Simulation summary

We ran r2SCAN ΔSCF on r2SCAN+rVV10 geometries on a B atom (in B2H6; bonded to 4 H) of reacted B2H6 (rearranged) on hydroxylated m-HfO2(001) at a bridging OH coverage of 7.6 nm⁻² (coverage 0.95 per nm²) (remark: its lab check passed, but had no case like this; other products may be lower) and found that its B 1s binding energy (referenced to the vacuum level of the adsorbate-free surface, calibrated to one measured line) is 193.60 eV.

When a B atom (in BCl2; bonded to 2 Cl, and to 2 O of the surface) of reacted BCl3 (split into BCl2 (on O) and Cl (on Al)) on hydroxylated α-Al2O3(0001), with 5.1 terminal OH and 5.1 bridging OH per nm² (coverage 0.73 per nm²) is calculated with PBEsol ΔSCF on r2SCAN+rVV10 geometries (remark: its lab check passed, but had no case like this; other products may be lower), the B 1s binding energy (referenced to the vacuum level of the adsorbate-free surface, calibrated to one measured line) is 198.79 eV.